Simulation summary

PbSb2O6-type SrSb2O6 (P-31m, #162), (10-11) surface, 10.5 Å film
functional: PBEsol
specific surface energy: 0.9 J/m²

tetragonal YOF, (100) surface, 9.5 Å film
functional: revTPSS
remark: doubtful: it includes the strain energy of another functional's geometry
specific surface energy: 1.1 J/m²

orthorhombic TiW (Cmmm, #65), (010) surface, 9.1 Å film
functional: EAM (force field)
specific surface energy: 1.9 J/m²

tetragonal LaNiBN (P4/nmm, #129), (001) surface, 14.9 Å film
functional: PBEsol
DOS within ~0.2 eV of E_F: 0.489 states/eV per atom

orthorhombic Si3C (Imm2, #44), (110) surface, 16.1 Å film
functional: r2SCAN
avg. NN distance r_NN: 1.895 Å
height difference between the highest and lowest nuclei in the film: 15.50 Å
shortest nearest-neighbor distance: 1.775 Å

tetragonal TaRuN (P4/nmm, #129)
functional: PET-MAD-S 1.6 (machine-learned potential)
formation energy: -0.7 eV per atom

orthorhombic Ga2Al2PN3 (Fmm2, #42), (110) surface, 11.9 Å film
functional: HSE06@PBE
computed minimum direct band gap: 1.840 eV

cubic TaC
functional: PBEsol
formation energy: -0.7 eV per atom
experimental value: formation enthalpy = -144.8 kJ/mol (rock-salt, 298 K)